Computed values

At the GFN1-xTB (tight binding) level, ordered In0.5Ga0.5P (space group P3m1) (+1.2% biaxial strain in the (0001) plane) shows a lowest Γ-point phonon frequency excluding acoustic modes (imaginary reported as negative) of 55.67 cm-1.
At the DFT (PBEsol) level, ordered Ge0.375Si0.625 (space group Pmm2) (+3% biaxial strain in the (001) plane) shows a lowest Γ-point phonon frequency excluding acoustic modes (imaginary reported as negative) of 96.12 cm-1.
According to DFT (PBEsol), InAlO3 (space group P63/mmc) (at 3 GPa) has a lowest Γ-point phonon frequency excluding acoustic modes (imaginary reported as negative) of 91.98 cm-1.
At the DFT-LDA level, delta-WN (space group P-6m2) shows a lowest Γ-point phonon frequency excluding acoustic modes (imaginary reported as negative) of 491.7 cm-1.